Computed values

Na2Mg2OS2 (I4/mmm)
functional: r2SCAN+rVV10
volume: 16 Å³/atom